Computed values

Within PBEsol+DMFT, WMo2Te6 (No. 187) is found to have a long-time d-shell moment in the paramagnet (maximum over sites) of 0.000 μB and a largest instantaneous d-shell magnetic moment of 1.786 μB. ordered PbSe0.8Te0.2 (No. 187) was studied in GW (G₀W₀@r²SCAN), where its theoretical bandgap energy equals 1.2 eV. Within HSE06+D3, W2MoSe4Te2 (No. 156) (+1.5% biaxial strain in the (0001) plane, other dimensions held) is found to have a theoretical minimum direct energy gap of 1.174 eV, a strain energy per atom of 6.409 meV per atom and an average in-plane normal stress (+ tensile, − compressive) of 3.078 GPa. Within WC, KLaFeCl6 (No. 149) (on the lattice of KYFeCl6) is found to have a magnetic moment of 0.4 μB/atom. ordered LuW0.5Mo0.5 (No. 99) (-1% biaxial strain in the (100) plane) was studied in optPBE-vdW, where its electronic density of states near the Fermi level (within about 0.2 eV) equals 0.803 states/eV per atom and its ⟨vF⟩ equals 3.460 10⁵ m/s. Within DFT (r2SCAN), ZrRuSi4C6 (No. 25) is found to have a theoretical bandgap energy of 0.0 eV. K2NaFeBr6 (Fm-3m) was studied in DFT-PBEsol (remark: not the ground state; without LO-TO splitting), where its highest optical phonon frequency at Γ equals 187 cm-1. Within PET-OMAD-S (machine-learned potential), Y6WSe12 (No. 148) is found to have a shear modulus (VRH average) of 22.49 GPa, a Hill-averaged Young's modulus of 59.28 GPa, a C11 of 87.99 GPa, a C12 of 49.69 GPa, a C13 of 35.99 GPa and a C33 of 74.57 GPa. Within hybrid DFT (HSE06), FePb2SeTe2 (C2/m) is found to have a magnetic moment of 0.0 μB/atom. Ni5Sn (No. 65) was studied in r²SCAN-L, where its electronic density of states near the Fermi level (within about 0.2 eV) equals 1.413 states/eV per atom. Within HISS, Pd2CoSn (No. 216) is found to have a theoretical bandgap energy of 0.0 eV. Within DFT-PBEsol, Ba2Ag2ZnO2Se2 (No. 139) is found to have a K0 of 72 GPa.